Calculations on InSb (F-43m) with Sn on 1.56% of the In sites (2.3×10²⁰ cm⁻³) (periodic array of neutral dopants, at the undoped r2SCAN+rVV10 lattice, no spin-orbit coupling) with TASK on r2SCAN geometries (remark: the same calculation in HSE06 missed its lab check) yield a theoretical carrier-induced bandgap shift at matched electron density (undoped host, uniform neutralising background) of -0.005 eV. With r2SCAN ΔSCF, we obtain for a Zn atom (neighbours O at 1.90, 1.97, 1.99 and 2.09 Å; nearest metal Ga at 2.93 Å; 3.14 Å from the defect) at interstitial H (charge +1; as a hydroxyl; nearest metals Zn at 2.4 Å, Ga at 2.6 Å, Zn at 2.6 Å, Zn at 2.7 Å and In at 2.8 Å) in amorphous In-Ga-Zn oxide (In:Ga:Zn = 5:1:6) (remark: not checked against measurements; a learned potential made the glass; without the cell's charged background, about 0.2 eV higher per unit of positive charge) a Zn 2p core-level shift (CLS) from the mean Zn binding energy in the pristine film of 0.43 eV. Calculations on the reaction Si-O-H* + ZrCl4 → Si-O-ZrCl3* + HCl (next cycle's ligand exchange; following O-H* + SiCl4 → O-SiCl3* + HCl and then O-SiCl3* + H2O → O-SiCl2(OH)* + HCl and then O-SiCl2(OH)* + H2O → O-SiCl(OH)2* + HCl and then O-SiCl(OH)2* + H2O → O-Si(OH)3* + HCl; the grafted Si is bonded to one O of the surface) on α-cristobalite SiO₂(101) with a single-silanol density of 4.9 nm⁻² (1.63 nm² cell) with rev-vdW-DF2//r2SCAN+rVV10 (remark: r2SCAN+rVV10 missed its lab check on barriers) yield an energy barrier relative to the adsorbed reactants of 0.73 eV, a ΔE_TS (vs. separated reactants) of -0.49 eV, a backward activation energy from the adsorbed product complex of 0.26 eV and a largest energy rise from any state to any later state along the reaction coordinate, including product desorption of 0.75 eV. Calculations on an O atom (bonded to 1 In and 3 Zn; 2.75 Å from the defect) (the higher in coupling of 2 such) at an O vacancy holding two H (charge 0; as two H on metals; the missing O was bonded to 4 Zn; nearest metals Zn at 1.9 Å, Zn at 1.9 Å, Zn at 2.3 Å, Zn at 2.4 Å and Zn at 3.1 Å) in amorphous In-Zn-O with In:Zn = 1:5 with HSE06 on r2SCAN geometries (remark: such values missed their lab check; a learned potential made the glass) yield an electric quadrupole coupling constant C_Q of the O-17 nucleus of 2.48 MHz. With DFT-PBEsol, we obtain for a 2-atom Sb cluster on TiN(111), with a full layer of NH in the places of the next N (lowest form found, unreacted with the surface) (remark: the same calculation in r2SCAN+rVV10 missed its lab check; the intact adatom is only metastable; an idealized termination) a binding energy per atom relative to isolated adatoms (positive = bound) of 0.78 eV and a binding energy of one atom to the rest of the adsorbed cluster, relative to an isolated adatom (positive if bound) of 1.57 eV. With DFT-r2SCAN, we obtain for AlN (space group F-43m, no. 216) (in tension along [111], other stresses relaxed) a strain perpendicular to both the pulling direction and [1-10] at 1% axial extension of -0.1 %, a strain perpendicular to both the pulling direction and [1-10] at 2.5% axial extension of -0.3 %, a strain perpendicular to both the pulling direction and [1-10] at 5% axial extension of -0.6 %, a strain perpendicular to both the pulling direction and [1-10] at 7.5% axial extension of -0.7 %, a strain perpendicular to both the pulling direction and [1-10] at 10% axial extension of -0.9 % and a strain perpendicular to both the pulling direction and [1-10] at 12.5% axial extension of -0.9 %. Calculations on interstitial C near the interface of nitrided SiO2 on the polar faces of 4H-SiC (1.8 Å into the amorphous SiO2 from interface 1, the Si face, (0001), of 4H-SiC against nitrided SiO2, bonded to 1 C + 1 H at charge +2, bonded to 1 C + 2 Si at charge -2) with TASK (remark: one site in one model; its rebonding leaves an atom further out short of a bond; the defect moves or rebonds away from this site; not converged with the cell's size; the same calculation in HSE06 missed its lab check) yield a Fermi level above the 4H-SiC VBM at which charge states +2 and 0 have equal formation energy of 0.31 eV. With r2SCAN+rVV10, we obtain for the etch step *Ga + *NH + HCl(g) + H2O(g) → *Ga-Cl + *NH-H + H2O(g) (HCl splitting its H-Cl bond over Ga and NH, with H2O as the proton's relay) on (10-10) face of GaN with one F adsorbed on each topmost Ga site and one H on each topmost N site (0.99 nm² cell) (remark: the product has a lower form) a theoretical HOMO–LUMO gap of the thin slab after the step (including surface states, any gaseous product removed) of 2.90 eV. With DFT-r2SCAN, we obtain for the F_O–Ba_Hf complex in monoclinic HfO₂ (on the O site with 3 Hf neighbours at a mean 2.08 Å, net spin 1 μB at charge 0 and 0 μB at charge -1) (remark: one charge is never the lowest (negative U); such values missed their lab check) a ħω_eff, charge state q = 0, along the 0/-1 configuration coordinate of 17 meV, a reorganisation energy λ for q = -1, starting at the q = 0 equilibrium geometry of 1.44 eV, a S (q = -1, from the q = 0 geometry) of 59, a ħω_eff, charge state q = -1, along the 0/-1 configuration coordinate of 21 meV and an emission linewidth at 0 K for electron capture by the 0 charge state of 0.52 eV. Calculations on an O atom (neighbours Zn at 1.95 Å (which has 4 O), Zn at 1.99 Å (4 O), In at 2.07 Å (5 O), In at 2.20 Å (6 O)) in a-InGaZnO (In:Ga:Zn = 4:1:1) (defect-free, quenched sample 6, 1 eV broadening, energy scale calibrated to ZnO's measured peak) with LAK with a full core hole on r2SCAN geometries (remark: such values missed their lab check; a learned potential made the glass) yield an O K-edge absorption onset at a cross section of 0.25 Mb of 532.16 eV, a centroid energy of the O K-edge absorption spectrum between 528 and 548 eV of 538.42 eV, a photon energy of the 1st of 2 absorption maxima at the oxygen K edge of 535.1 eV and an energy of the 2nd of 2 peaks in the O K-edge XANES of 539.6 eV. Calculations on Ga-doped layered hexagonal Zn₀.₆₇Mg₀.₃₃O with charge-compensating cation vacancies (Ga on 8.33%, vacancies on 4.17% of cation sites), layers held flat (stress-free, one quasi-random Zn26Mg16Ga4O48 cell) with r2SCAN+rVV10 yield a mean atomic charge of Zn from Bader analysis of 1.30 e, a mean atomic charge of Mg from Bader analysis of 1.74 e, a mean atomic charge of Ga from Bader analysis of 1.94 e and a mean atomic charge of O from Bader analysis of -1.45 e. Calculations on a slab of hexagonal wurtzite AlN(0001) in contact on both sides with the (0001) surface of short-circuited ruthenium electrodes (8 cation planes thick, hcp Ru strained to fit the film, abrupt single-domain model, with 1 N added for each outermost cation at its top interface, polarized toward the top interface) with PBEsol on r2SCAN+rVV10 geometries (remark: not checked against measurements; includes any change in the interface's reconstruction) yield an excess-N formation energy E_f relative to the stoichiometric interface (μ_N from N₂ at 0 K, uncorrected) of -0.94 eV per N added.